optB88-vdW gives Mn2ZnS3 in C2/c (remark: not the ground state) a density of states within about 0.4 eV of the Fermi level of 0.548 states/eV per atom, a spin polarisation near the Fermi level of -24.88 % and a largest spin moment on one atom of 3.903 μB.
PBE predicts that Ta4WVC6 in P3m1 (-2.4% biaxial strain in the (0001) plane) has a density of states within about 0.4 eV of the Fermi level of 0.375 states/eV per atom, an energy relative to the unstrained cell of 24.36 meV/atom and a mean in-plane stress, positive in tension of -15.06 GPa.
PBEsol gives IrCrO4 in Cmmm (remark: not the ground state) a density of states within about 0.4 eV of the Fermi level of 0.446 states/eV per atom and a largest spin moment on one atom of 1.906 μB.
LDA (VWN) gives FePt2Ni9 in P4/mmm (+1% equibiaxial strain in (110)) a density of states within about 0.4 eV of the Fermi level of 1.321 states/eV per atom, a spin polarisation near the Fermi level of -47.61 % and a largest spin moment on one atom of 2.794 μB.